Calculated properties

formula  space group  case  functional  remark  result
trilithium heptaphosphide  P212121, no. 19  As(P) defect, Wyckoff position 4a at (0.03, 0.93, 0.23), chemical potentials most favourable to the defect  r²SCAN with HSE06 band edges  further charges may be stable  formation energy E_f of the defect with charge +2 for a Fermi level at the top of the valence band 0.29 eV; formation energy E_f of the defect with charge 0 for a Fermi level at the top of the valence band 0.08 eV; formation energy E_f of the defect with charge -1 for a Fermi level at the top of the valence band 2.40 eV; formation energy E_f of the defect with charge -2 for a Fermi level at the top of the valence band 4.55 eV
orthorhombic Sb2Se3  Pnma  Zn on Sb's site, site 4c at 0.03 0.25 0.17, in the growth that favours it most  r²SCAN+rVV10 with HSE06 band edges  -  formation energy E_f of the defect with charge +1 for a Fermi level at the top of the valence band 0.71 eV; formation energy E_f of the defect with charge -1 for a Fermi level at the top of the valence band 1.34 eV